Simulation summary

formula, case, theory, remark, energy relative to the wurtzite phase [meV per formula unit]
zinc blende GaN with Zn on 25% of the cation sites and Nb on 12.5% of the cation sites, "stress-free, one quasi-random Ga30Zn12Nb6N48 cell", HSE06 on r2SCAN+rVV10 geometries, not checked against measurements, 48.1
zinc blende Al0.75Sc0.25N with Gd on 2.08% of the cation sites, "stress-free, one quasi-random Al35Sc12GdN48 cell", r2SCAN+rVV10, not checked against measurements, 107.8
AlN in the NaCl (B1) structure containing 25% zinc and 8.33% tungsten on the metal sites, "0 GPa, Al₃₂Zn₁₂W₄N₄₈ quasirandom supercell, single configuration", r2SCAN, the same calculation in r2SCAN+rVV10 missed its lab check, 340.5
layered hexagonal (held flat) Al0.75Sc0.25N with Mg on 6.25% of the cation sites and compensating vacancies on 2.08% of the N sites, "stress-free, one quasi-random Al33Sc12Mg3N47 cell", r2SCAN+rVV10, not checked against measurements, 80.6
"GaN:Be,Sn (16.7 and 16.7 cat%, respectively), layered hexagonal structure with the layers fixed flat", "0 GPa, Ga₃₂Be₈Sn₈N₄₈ quasirandom supercell, single configuration", HSE06 on r2SCAN+rVV10 geometries, not checked against measurements, 395.2
"layered hexagonal Al₀.₆₇Sc₀.₃₃N alloyed with Gd (8.33% of the cation sublattice), flat layers imposed", "0 GPa, Al₂₈Sc₁₆Gd₄N₄₈ quasirandom supercell, single configuration", r2SCAN+rVV10, not checked against measurements, 105.7
zinc blende AlN with Sc on 16.7% of the cation sites, "stress-free, one quasi-random Al40Sc8N48 cell", PBEsol, not checked against measurements, 61.0
GaN in the NaCl (B1) structure containing 4.17% magnesium and 4.17% hafnium on the metal sites, "0 GPa, Ga₄₄Mg₂Hf₂N₄₈ quasirandom supercell, single configuration", r2SCAN+rVV10, this method missed its lab check, 758.6